Simulation summary

amorphous oxide of Ga and Zn in the atomic ratio 1:5, Zn atom (with a share of the trapped electrons; neighbours O at 1.95, 2.01 and 2.09 Å; nearest metal Ga at 2.54 Å; 1.67 Å from the defect) at an O vacancy with one H 2.1 Å away (charge -1; as H on metal; the missing O was bonded to 1 Ga and 2 Zn; the metals nearest to the vacant site are Ga at 1.4 Å, Zn at 1.7 Å, Zn at 1.7 Å, Zn at 2.9 Å and Ga at 3.2 Å) by HSE06 ΔSCF on r2SCAN geometries (remark: not checked against measurements; a learned potential made the glass; metals trap two of the electrons, and in HSE06 such forms are almost never as stable as charge +1; without the cell's charged background, about 0.2 eV higher per unit of positive charge) => Zn 2p BE shift vs. mean Zn BE of the defect-free film -0.09 eV